* monoclinic CaBiS2Br [C2/m, #12], +1% isotropic strain within the (010) plane: DFT (r2SCAN) lattice constant a 13.56 Å, lattice constant b 4.043 Å, lattice constant c 10.23 Å, density 4.656 g/cm³, mean distance to the nearest neighbour 2.718 Å, shortest distance from Br to its first shell of neighbours 2.867 Å
* cubic Cs3SO4Br [P-43m, #215]: DFT (r2SCAN) volume 30.9 Å³ per atom
* monoclinic Ba2CdB2O6 [C2/m, #12], +3% strain applied along the [010] axis: GW (G0W0@HSE06) theoretical band gap 5.91 eV
* A15 Zr3Au [Pm-3n, #223]: rSCAN density of states within about 0.2 eV of the Fermi level 0.939 states/eV per atom
* trigonal InGa2Al3Sb6 [P3m1, #156], +2% isotropic strain within the (11-20) plane: DFT (r2SCAN) strain normal to the (11-20) plane -1.063 %
* orthorhombic Ta2AuAl [Cmm2, #35]: DFT (PBEsol) density of states within about 0.2 eV of the Fermi level 0.512 states/eV per atom, mean Fermi velocity 3.998 10⁵ m/s, shear modulus (Hill average) 42.32 GPa, Young's modulus (Hill average) 117.8 GPa, Drude plasma energy (mean over directions) 4.139 eV, resistivity times mean free path, ρλ (mean over directions) 15.52 10⁻¹⁶ Ω m²
* tetragonal MgBe2ZnS4 [P-42m, #111], +2% isotropic strain within the (001) plane: DFT (LDA) (remark: without LO-TO splitting) highest zone-center phonon 551 cm⁻¹
* monoclinic Ag4SiGeSe6 [Cm, #8], keeping the Ag4SiGeS6 lattice: SCAN+rVV10 theoretical band gap 0.00 eV
* tetragonal NaBeAs [P4/nmm, #129]: hybrid DFT (HSE06) (remark: without LO-TO splitting) highest zone-center phonon 549 cm⁻¹
* tetragonal CaFe2Al3 [P4/mmm, #123], keeping the CaRu2Al3 lattice: HISS magnetic moment 0.87 μB per atom
* YCo2GeAs [Fmm2]: optB86b-vdW theoretical band gap 0.00 eV
* rhombohedral In6AlN6Sb [R3m, #160]: MACE-MPA-0 (machine-learned potential) formation energy -0.06 eV per atom
* cubic Li3Sb, strained +2.4% in shear between [110] and [001]: DFT (PBEsol) energy relative to the unstrained cell 1.546 meV/atom, shear stress 1.209 GPa
* CoNiSn4 [P4/mmm]: hybrid DFT (HSE06) theoretical band gap 0.00 eV
* triclinic Cu2TeI3Br3 [P1, #1]: HSE06+D3(BJ) (remark: doubtful: this method may have relaxed the cell to another structure than the given one) volume 29.6 Å³ per atom
* cubic Co2LiSn [Fm-3m, #225]: HSE12s theoretical band gap 0.00 eV
* rhombohedral CaGa4P4S [R3m, #160]: PET-MAD-S 1.6 (machine-learned potential) lowest optical phonon at the zone centre (negative if imaginary) -27.89 cm⁻¹
* monoclinic BaCdSn2Se4 [C2/m, #12]: DFT (r2SCAN) (remark: doubtful) electron effective mass 0.25 electron masses
* cubic BNbO4 [F-43m, #216]: r²SCAN+D3(BJ) (remark: without LO-TO splitting) highest zone-center phonon 1139 cm⁻¹
* monoclinic CGe2Pb3Si2 [Cm, #8]: HISS density of states within about 0.4 eV of the Fermi level 0.039 states/eV per atom, energy of mixing from CGe2Si5 and CGe2Pb5 in the I-42m structure 146.7 meV/atom
* hexagonal NaCaLuH6 [P-6, #174], at 10 gigapascals: DFT (r2SCAN) lowest optical phonon at the zone centre (negative if imaginary) 90.64 cm⁻¹
* trigonal Zr3S2Se4 [P-3m1, #164], +1% isotropic strain within the (0001) plane: HSE06+D3(BJ) theoretical smallest direct gap 1.373 eV, energy relative to the unstrained cell 2.208 meV/atom, mean in-plane stress, positive in tension 1.516 GPa
* orthorhombic BaPtGe3 [Fmm2, #42]: vdW-DF-cx theoretical band gap 0.00 eV
* HfNiCuIn [F-43m], -1% biaxial strain in the (001) plane: hybrid DFT (HSE06) (remark: without LO-TO splitting) highest zone-center phonon 183 cm⁻¹
* hexagonal Mn3Ge [P63/mmc, #194], +1.6% isotropic strain within the (0001) plane: r²SCAN+rVV10 magnetic moment 2.69 μB per atom; vs experiment: unstrained Mn3Ge (D0_22, I4/mmm): saturation moment per atom = 0.23 μB (298 K, composition Mn3.4Ge)
* Ta4NiIr7 [C2/m], -1% biaxial strain in the (001) plane: DFT (r2SCAN) lattice constant a 7.791 Å, lattice constant b 7.533 Å, lattice constant c 6.365 Å, density 19.87 g/cm³, mean distance to the nearest neighbour 2.680 Å, shortest distance from Ni to its first shell of neighbours 2.692 Å
* tetragonal Zr2Pt2AlSb [I-42d, #122]: r²SCAN+rVV10 volume 20.7 Å³ per atom
* monoclinic CsRb2NbSe3Te [Cm, #8]: hybrid DFT (HSE06) theoretical band gap 2.65 eV
* NaLi4NBr2 [R-3m]: MACE-MPA-0 (machine-learned potential) shear modulus (Hill average) 24.55 GPa, Young's modulus (Hill average) 60.02 GPa, elastic constant C11 72.99 GPa, elastic constant C12 27.51 GPa, elastic constant C13 13.13 GPa, elastic constant C33 71.80 GPa
* RbLi2As [Fm-3m]: DFT (LDA) volume 20.4 Å³ per atom
* PdS [P42/mmc]: PET-OMAD-S (machine-learned potential) shear modulus (Hill average) 17.87 GPa, Young's modulus (Hill average) 50.75 GPa, elastic constant C11 137.1 GPa, elastic constant C12 53.92 GPa, elastic constant C13 112.7 GPa, elastic constant C33 227.9 GPa
* InAl3P2SbAs [Cm]: DFT (PBEsol) (remark: doubtful) static dielectric constant 13.0